Task: estimate the DFT-PBE result for VW (space group No. 123) (3 + 3 superlattice).
Answer: N(E) within ~0.4 eV of E_F 0.855 states/eV per atom, direction-averaged Drude plasma frequency 6.434 eV, basal-plane Drude plasma energy ħω_p 6.671 eV, Drude plasma frequency for light polarized along c 5.931 eV, direction-averaged ρλ 6.955 10⁻¹⁶ Ω m² and in-plane ρλ product 6.320 10⁻¹⁶ Ω m²

Task: estimate the PET-OMat-S (machine-learned potential) result for CaLaPbSn5 (space group Pmm2) (1 + 1 superlattice).
Answer: average volume per atom 28 Å³ per atom

Task: estimate the Stillinger-Weber (force field) result for Zn2TeSe (space group No. 156).
Answer: average volume per atom 26 Å³ per atom

Q: What does rSCAN give for PdPtSi2 (space group No. 11) (1 + 1 superlattice) (remark: doubtful: the average over energy may be far from the value at the Fermi level itself, and can even change the other way)?
A: The N(E) within ~0.4 eV of E_F is 0.230 states/eV per atom.